Crystal & Symmetry & Case & Functional & Intraband plasma frequency [eV] \\
\hline
Th2SI2 & R-3m & - & r²SCAN, from the optical spectrum & 3.20 \\
Zr6P2N & P-62m & - & r²SCAN, from the optical spectrum & 2.31 \\
Nb3Se4 & P6_3/m & - & r²SCAN+D4, from the optical spectrum & 1.68 \\
KCuMnSe3 & P2_1/m & - & r²SCAN, from the optical spectrum & 1.72 \\
Y3Si5 & P-62c & - & r²SCAN, from the optical spectrum & 3.10 \\
SrPd6P2 & Pa-3 & - & r²SCAN, from the optical spectrum & 1.97 \\
Sc4Os7Ge6 & Im-3m & - & r²SCAN, from the optical spectrum & 2.43 \\
Pr2Zn3Ge6 & Cmcm & - & r²SCAN, from the optical spectrum & 2.96 \\
TiTc2Sb & Fm-3m & - & r²SCAN+rVV10, from the optical spectrum & 4.29 \\
Ti2Te & C2/m & - & r²SCAN, from the optical spectrum & 1.54 \\
Ba4SnSb & I4mm & - & r²SCAN+rVV10, from the optical spectrum & 1.58 \\
La3Mg4Si4 & Immm & - & r²SCAN, from the optical spectrum & 2.43 \\
ScZrTi2As2 & I4mm & - & r²SCAN, from the optical spectrum & 2.23 \\
TiTa2Nb2 & R-3m & - & r²SCAN, from the optical spectrum & 5.59 \\
SrAg4Si2 & Cmmm & - & r²SCAN, from the optical spectrum & 5.88 \\
LiSr3Tl & Cmcm & wavelength: 555, thickness: 200 & PBEsol, from the optical spectrum & 2.31 \\
ErCu4Ge2 & P4_2/mnm & - & r²SCAN, from the optical spectrum & 4.02 \\
SrPt2B & P6_222 & - & r²SCAN, from the optical spectrum & 2.90 \\
Pd3Se2 & R32 & - & r²SCAN+rVV10, from the optical spectrum & 3.48 \\
HoCoSn & Pnma & - & r²SCAN, from the optical spectrum & 1.64 \\
BiU2N2 & I4/mmm & - & r²SCAN, from the optical spectrum & 1.76 \\
Hf5NbN6 & C2/m & - & r²SCAN, from the optical spectrum & 5.80 \\
BaPt6P2 & Pa-3 & - & r²SCAN, from the optical spectrum & 2.00 \\
Mn2Ni5Ge & Pbam & - & r²SCAN, from the optical spectrum & 3.93 \\
Ba3CrS5 & P6_3/mcm & - & r²SCAN, from the optical spectrum & 2.61 \\
Sc2PtGe & P2_1/m & - & r²SCAN, from the optical spectrum & 2.08 \\
La4Pt2Bi & Cmcm & - & r²SCAN+rVV10, from the optical spectrum & 2.09 \\
Li2IrIn & F-43m & - & r²SCAN, from the optical spectrum & 6.14 \\
L10 FePd & - & - & r²SCAN, from the optical spectrum & 6.89 \\
Ti3W2 & P4_2/mnm & - & r²SCAN+rVV10, from the optical spectrum & 1.79 \\
MoOs3 & P6_3/mmc & wavelength: 633, thickness: 10 & r²SCAN, from the optical spectrum & 6.60 \\
Ca3N & P6_3/mcm & - & r²SCAN+rVV10, from the optical spectrum & 3.34 \\